Within HSE06-D3(BJ)//r2SCAN+rVV10, the reaction Hf(TMEDA)* + 4 F* → Hf vacancy + HfF4(TMEDA)(g) (TMEDA = tetramethylethylenediamine) at a top Hf atom (originally bonded to 5 F and 1 O) on a-HfO2 with 6.7 F/nm² (surface unit cell of 1.19 nm²) (remark: not checked against measurements; a state may be metastable; one patch of a glass that a learned potential made; the surface is metastable, as it has a lower form) is found to have an energy to desorb the etch product of 4.12 eV.